| crystal | space group | case | functional | remark | result |
|---|---|---|---|---|---|
| AgInTe₄Zn₂ | No. 121 | - | HSE06 | - | calculated least direct gap 1.47 eV |
| TbPt2Cu3 | P6/mmm | - | r²SCAN | 4f moments left out | magnetic moment 0.00 μB per atom |
| GaIn₃Te₄ | No. 121 | - | r2SCAN+rVV10 | - | density 6.19 g/cm³; energy above competing phases 76 meV/atom; cohesive energy 2.98 eV/atom; states at Fermi level 0.03 per eV per atom |
| Ag₂Ba₂HfSe₅ | No. 12 | - | r2SCAN+rVV10 | - | formation energy -1.47 eV per atom |
| Cs₂S₂Te | No. 36 | - | r²SCAN | - | electronic permittivity 4.72 |
| BaO₂Sr | No. 166 | - | r²SCAN | - | density 5.57 g/cm³; energy above competing phases 23 meV/atom; cohesive energy 5.21 eV/atom |
| AsBiCa₂O₆ | No. 36 | - | AMSET without the carriers' screening of phonons (r2SCAN's bands fitted to HSE06's, with spin-orbit coupling) | - | mobility of electrons at 600 K by AMSET 2 cm²/(V s); peak power factor with electrons at 600 K by AMSET 2.3 μW/(cm K²); Seebeck coefficient with 10¹⁹ electrons per cm³ at 600 K by AMSET -426 μV/K; peak figure of merit with electrons at 600 K for an assumed lattice 0.13; mobility of electrons at 600 K by AMSET along the second-best axis 2 cm²/(V s); rate at which polar phonons scatter electrons in the pure crystal at 600 K 605.9 per ps |
| GdIn₂Zn | No. 12 | gap: HSE06, wavelength: 248, period: 100, width: 30, height: 150 | r2SCAN, with independent particles | - | film's refractive index n at 248 nm 1.12; film's extinction coefficient k at 248 nm 2.73 |
| Ba₄Fe₂O₁₁Y₂ | No. 26 | - | Meep, on r2SCAN+U with the gap of HSE06 | - | wire-grid extinction ratio at 248 nm 16.1 dB; wire-grid transmittance at 248 nm 56 % |
| SbScTe₃ | No. 62 | - | r2SCAN+rVV10 | without LO-TO splitting | highest zone-center phonon 255 cm⁻¹ |
| SiW₂ | No. 140 | - | r²SCAN | - | ratio of the second-greatest to the greatest of the three principal plasma energies 0.71; share of sunlight that a flat surface absorbs 41 %; transmittance of daylight through a film 10 nm thick 20 %; plasmonic quality −ε1/ε2 at 633 nm 0.00; reflectance at 633 nm 52 %; contrast of the reflectance between polarisations at 633 nm 8 points |
| AsNiO₃ | No. 1 | - | r²SCAN | - | free path beyond which half of the heat is carried at 300 K by the Boltzmann equation in r2SCAN 41.9 nm; share of the heat-carrying phonons' scattering that is by four-phonon collisions at 300 K by the Boltzmann equation in r2SCAN 5.0 % |
| MoSn2 | P6222 | - | r2SCAN+rVV10 | - | volume 20.6 Å³ per atom |
| Ba₃O₉Ru₂ | No. 166 | wavelength: 633, thickness: 10 | r2SCAN, for the best-conducting or the mean polarisation | above a zero of ε1 at 0.64 eV that is too damped to count | energy of the lowest plasmon for the best-conducting or the mean polarisation 7.12 eV |
| BeCl₄Tl₂ | No. 62 | - | r2SCAN+rVV10 | - | magnetic moment 0.00 μB per atom |
| BaCuFSe | No. 129 | - | HSE06 | - | volume 20.7 Å³ per atom |